| compound | symmetry | system | theory | calculated bandgap energy [eV] |
|---|---|---|---|---|
| In3Ga5P2As6 | R3m | -0.8% biaxial strain in the (0001) plane | HSE06 | 0.67 |
| HgMg2SSe2 | P3m1 | - | PBEsol | 0.57 |
| ordered Ta0.5Nb0.5 | Fd-3m, No. 227 | - | HSE06 | 0.00 |
| MgS2 | Pa-3, No. 205 | +2% (001) biaxial strain | HSE06 | 3.58 |